DFT results

At the r²SCAN+rVV10 level, a surface Cu atom (bonded to H and 9 Cu; level with the adsorbate-free surface's top heavy atom; one of 6 alike) beside the adsorbed product of the step SiH2* → SiH* + H* (earlier: SiH4 dissociates at its bond to H, then the fragment gives H to the face) on bare Cu(111) (coverage 1.14 per nm²) (remark: the product may have lower forms) shows an internuclear distance of the copper-hydrogen bond of 1.73 Å, a Cu-Cu bond length (min) of 2.47 Å and a d<sub>max</sub>(Cu–Cu) of 2.58 Å.